| Crystal | Symmetry | System | Method | Remark | Result | measured |
|---|---|---|---|---|---|---|
| GaBP2 | No. 156 | +2% uniaxial strain along [0001] | PBE | - | lattice parameter a 3.516 Å; unit-cell edge length c 6.077 Å; calculated density 3.637 g/cm³; nearest-neighbor distance averaged over all atoms 2.104 Å; shortest P–X distance (X in the first shell) 2.007 Å; maximum first-shell bond length around phosphorus 2.404 Å | - |
| Li2SbVO6 | No. 148 | on the lattice of Li2SbNbO6 | HSE06 | - | computed VBM–CBM gap 2.58 eV | - |
| ordered Sc0.6In0.4N | No. 12 | - | MACE-MPA-0 (machine-learned potential) | - | volume 12.0 Å^3/atom | - |
| Cu5W | No. 182 | at 12 GPa | r2SCAN | - | lattice parameter a 4.390 Å; unit-cell edge length c 8.403 Å; calculated density 11.88 g/cm³; nearest-neighbor distance averaged over all atoms 2.516 Å; shortest W–X distance (X in the first shell) 2.535 Å; maximum first-shell bond length around tungsten 2.566 Å | - |
| Zn3S2Se | No. 119 | -1.5% biaxial strain in the (001) plane, other dimensions held | PET-OMAD-S (machine-learned potential) | - | energy difference ΔE with respect to the unstrained lattice 4.570 meV atom⁻¹; mean in-plane stress σ∥ (positive = tensile) -2.492 GPa | - |
| WAl | No. 156 | - | PBEsol | - | density of states within about 0.2 eV of the Fermi energy 0.690 states/eV per atom | - |
| Cu2InAlSe4 | I-4 | - | LDA | - | computed VBM–CBM gap 0.31 eV | - |
| cubic spinel cadmium indate | - | +2.4% biaxial strain in the (001) plane, other dimensions held | PBE | - | nearest-neighbor distance averaged over all atoms 2.238 Å; shortest In–X distance (X in the first shell) 2.230 Å; maximum first-shell bond length around indium 2.255 Å | - |
| Al2Sn2AgNi | No. 187 | - | PET-OMat-S (machine-learned potential) | - | bulk modulus K 65 GPa | - |
| ordered Mg0.75Zn0.25O | No. 123 | at 5 GPa | PBEsol | without LO-TO splitting | highest Γ-point phonon frequency 618 cm-1 | - |
| orthorhombic perovskite barium titanate | - | -1.2% biaxial strain in the (001) plane | PBEsol | - | minimum optical phonon frequency ω_min at the Γ point (imaginary modes negative) 131.6 cm-1; one-third of the trace of the high-frequency dielectric tensor 6.053; static refractive index n(0) averaged over directions 2.460 | unstrained BaTiO3 (P4mm): electronic permittivity 5.76 (square of refractive index); unstrained BaTiO3 (orthorhombic, Amm2): refractive index 2.395 (at 589 nm, least principal value) |
| TiHf2SiO8 | No. 35 | - | MACE-MPA-0 (machine-learned potential) | - | volume 10.9 Å^3/atom | - |